Computed values

With EAM (force field), we obtain for Mg$_2$Ni (Fm-3m, No. 225) a lowest optical-branch frequency at the BZ center (negative for an imaginary mode) of 229.6 cm-1.

Calculations on L10 NiFe (P4/mmm) (+2.25% uniaxial strain along [110], other dimensions held) with MEAM (force field) yield a lowest optical-branch frequency at the BZ center (negative for an imaginary mode) of 147.2 cm-1.

With HSE, we obtain for OsIn3 (P42/mnm) a lowest optical-branch frequency at the BZ center (negative for an imaginary mode) of 52.56 cm-1.

With PET-MAD-S 1.6 (machine-learned potential), we obtain for S$_8$Ti$_7$Zr (P-6m2, No. 187) a lowest optical-branch frequency at the BZ center (negative for an imaginary mode) of 149.4 cm-1.

With GGA-PBEsol, we obtain for Cr6WSi (Pm-3) a lowest optical-branch frequency at the BZ center (negative for an imaginary mode) of 143.8 cm-1.

Calculations on CoKSe$_2$ (C2/c, No. 15) with PET-OMat-S (machine-learned potential) (remark: not the ground state) yield a lowest optical-branch frequency at the BZ center (negative for an imaginary mode) of 49.03 cm-1.

Calculations on GaSb$_3$Te$_4$Y$_8$ (R-3m, No. 166) with MACE-MPA-0 (machine-learned potential) yield a lowest optical-branch frequency at the BZ center (negative for an imaginary mode) of 52.03 cm-1.

Calculations on Fe$_5$Ti$_4$Zr (P4/mmm, No. 123) with GGA-PBEsol yield a lowest optical-branch frequency at the BZ center (negative for an imaginary mode) of 65.86 cm-1.

With GGA-PBEsol, we obtain for Cu9Cd2Ge (P4/mmm) a lowest optical-branch frequency at the BZ center (negative for an imaginary mode) of 75.85 cm-1.

With SevenNet-0 (machine-learned potential), we obtain for F$_6$OsSr (R-3m, No. 166) a lowest optical-branch frequency at the BZ center (negative for an imaginary mode) of -63.41 cm-1.

Calculations on CdHgSeTe (R3m, No. 160) (lattice fixed to that of HgMgSeTe) with r²SCAN yield a lowest optical-branch frequency at the BZ center (negative for an imaginary mode) of 19.06 cm-1.

Calculations on C$_2$H$_4$N$_4$ (P2$_1$/c, No. 14) (pressurized to 1.5 GPa) with r2SCAN+D3(BJ) yield a lowest optical-branch frequency at the BZ center (negative for an imaginary mode) of 37.37 cm-1.